{"compound": "bare W(110)", "system": "C atom (bonded to 3 H and N; one of 4 alike) of intact adsorbed Hf(NEtMe)4, coverage 0.67 per nm²", "method": "RPBE ΔSCF on r2SCAN+rVV10 geometries", "remark": "its lab check passed, but had no case like this", "C 1s binding energy (referenced to the Fermi level, calibrated to one measured line) [eV]": 285.41}